Computed values

We ran LDA on LiCd [Fd-3m] (on the lattice of LiAl) and found that its mean density of states in a window of roughly ±0.2 eV centred on EF is 0.300 states/eV per atom and its ⟨vF⟩ is 10.89 10⁵ m/s.
We ran TPSS on PtAgCuAl [Pmmm] (+1% uniaxial strain along [010], other dimensions held) and found that its mean density of states in a window of roughly ±0.2 eV centred on EF is 0.364 states/eV per atom and its ⟨vF⟩ is 7.273 10⁵ m/s.
When PtNbSSe3 [No. 156] (on the lattice of VPtSSe3) is calculated with PBEsol+D3(BJ)-ATM, the mean density of states in a window of roughly ±0.2 eV centred on EF is 0.506 states/eV per atom.
We ran PBE+D3(BJ) on PtVTe4 [No. 10] (-2% biaxial strain in the (001) plane) and found that its mean density of states in a window of roughly ±0.2 eV centred on EF is 0.534 states/eV per atom, its spin polarization near the Fermi level is 39.83 %, its maximum local spin moment is 1.601 Bohr magnetons, its ΔE vs. the undeformed cell is 4.107 meV atom⁻¹ and its mean in-plane stress σ∥ (positive = tensile) is -1.354 GPa.
We ran r²SCAN+rVV10 on PbBa3O [No. 221] (on the lattice of Sr3PbO) and found that its mean density of states in a window of roughly ±0.2 eV centred on EF is 0.127 states/eV per atom.
When MoRu2Ni2Al4 [P3m1] is calculated with PBEsol, the mean density of states in a window of roughly ±0.2 eV centred on EF is 0.720 states/eV per atom.
When LaS (lanthanum monosulfide) [No. 225] (on the lattice of LaSe) is calculated with PBE, the mean density of states in a window of roughly ±0.2 eV centred on EF is 0.684 states/eV per atom and the ⟨vF⟩ is 5.991 10⁵ m/s.
We ran PBEsol on a sheet of TaS2 and found that its mean density of states in a window of roughly ±0.2 eV centred on EF is 0.729 states/eV per atom.
When InCu2Lu [No. 225] (on the lattice of LuAu2In) is calculated with revTPSS, the mean density of states in a window of roughly ±0.2 eV centred on EF is 0.389 states/eV per atom and the ⟨vF⟩ is 7.174 10⁵ m/s.
When In4N3As [No. 38] is calculated with PBE, the mean density of states in a window of roughly ±0.2 eV centred on EF is 0.125 states/eV per atom.
When Sn2C3 [No. 160] is calculated with SCAN, the mean density of states in a window of roughly ±0.2 eV centred on EF is 0.143 states/eV per atom.
We ran PBE+D3(BJ) on ZrHfSe2Te2 [No. 6] (-1% uniaxial strain along [010]) and found that its mean density of states in a window of roughly ±0.2 eV centred on EF is 0.221 states/eV per atom, its ΔE vs. the undeformed cell is 0.720 meV atom⁻¹ and its uniaxial stress (tension positive) is -0.762 GPa.
When Al3AgCo2 [No. 8] (at 3 GPa) is calculated with SCAN, the mean density of states in a window of roughly ±0.2 eV centred on EF is 0.456 states/eV per atom.
We ran PBE on CdIn [Pmmn] (-4.5% biaxial strain in the (001) plane) and found that its mean density of states in a window of roughly ±0.2 eV centred on EF is 0.413 states/eV per atom.
We ran PBE on ReWS4 [No. 187] (on the lattice of WReSe4) and found that its mean density of states in a window of roughly ±0.2 eV centred on EF is 0.440 states/eV per atom.
We ran LDA on Zr3HfCN3 [No. 156] (+1.5% shear strain between [1-100] and [0001]) and found that its mean density of states in a window of roughly ±0.2 eV centred on EF is 0.270 states/eV per atom.
When MoC (molybdenum monocarbide) [No. 216] is calculated with LDA+SOC, the mean density of states in a window of roughly ±0.2 eV centred on EF is 0.577 states/eV per atom.
When NiCoSe2 [No. 164] (+1% biaxial strain in the (0001) plane) is calculated with WC, the mean density of states in a window of roughly ±0.2 eV centred on EF is 0.841 states/eV per atom and the ⟨vF⟩ is 3.324 10⁵ m/s.
We ran PBEsol on AuPtGe2 [No. 58] (on the lattice of PtCuGe2) and found that its mean density of states in a window of roughly ±0.2 eV centred on EF is 0.385 states/eV per atom.
We ran LAK on RuSi2 [No. 225] and found that its mean density of states in a window of roughly ±0.2 eV centred on EF is 0.686 states/eV per atom and its ⟨vF⟩ is 6.186 10⁵ m/s.
When ZrN (zirconium nitride) [No. 194] is calculated with LDA+SOC, the mean density of states in a window of roughly ±0.2 eV centred on EF is 0.376 states/eV per atom and the ⟨vF⟩ is 4.602 10⁵ m/s.
When BiBaAg [No. 187] is calculated with PBE (remark: doubtful), the mean density of states in a window of roughly ±0.2 eV centred on EF is 0.102 states/eV per atom.
We ran PBE on NiCo3Si4 [No. 146] and found that its mean density of states in a window of roughly ±0.2 eV centred on EF is 0.392 states/eV per atom.
We ran PBE on AlW [No. 12] (on the lattice of TiAl) and found that its mean density of states in a window of roughly ±0.2 eV centred on EF is 0.685 states/eV per atom.
We ran r²SCAN on IrCoTi [No. 74] and found that its mean density of states in a window of roughly ±0.2 eV centred on EF is 1.268 states/eV per atom.
When Al2CuNi [No. 123] (+3.6% biaxial strain in the (001) plane) is calculated with r²SCAN, the mean density of states in a window of roughly ±0.2 eV centred on EF is 0.241 states/eV per atom and the ⟨vF⟩ is 9.371 10⁵ m/s.
We ran PBEsol on NbVP2 [Imm2] (remark: doubtful) and found that its mean density of states in a window of roughly ±0.2 eV centred on EF is 0.235 states/eV per atom.
We ran LAK on L12 Pd3Ni and found that its mean density of states in a window of roughly ±0.2 eV centred on EF is 1.206 states/eV per atom, its ⟨vF⟩ is 2.955 10⁵ m/s, its spin polarization near the Fermi level is -77.12 % and its maximum local spin moment is 1.131 Bohr magnetons.
When NbRu [P4/mmm] (at 10 GPa) is calculated with vdW-DF-C09 (remark: doubtful: the average over energy may be far from the value at the Fermi level itself, and can even change the other way), the mean density of states in a window of roughly ±0.2 eV centred on EF is 1.121 states/eV per atom.
When Si2GeSn [R3m] is calculated with LDA, the mean density of states in a window of roughly ±0.2 eV centred on EF is 0.054 states/eV per atom.
We ran PBE on ordered HgS0.75Se0.25 [No. 166] (at 1.5 GPa) and found that its mean density of states in a window of roughly ±0.2 eV centred on EF is 0.456 states/eV per atom.
We ran r²SCAN on CuTaS3 [Amm2] and found that its mean density of states in a window of roughly ±0.2 eV centred on EF is 0.357 states/eV per atom.